Simulation summary

r2SCAN+rVV10 predicts that the reaction Ta-O + H2O → Ta-OH + H-O of one molecule with one Ta-O bond in amorphous Ta2O5 (at one 1.92 Å bond picked for a low product, with the attacked Ta bonded to 6 O, and the leaving O to 2 Ta at an angle of 143° to the bond, in the product) (remark: a learned potential made the glass; other bonds change too; the attacked bond doesn't fully break) has a distance from the attacked Ta to the leaving O of 2.12 Å, a distance from the attacked Ta to the molecule's O of 2.07 Å, a distance from the molecule's O to the transferred H of 2.97 Å and a distance from the leaving O to the transferred H of 0.98 Å.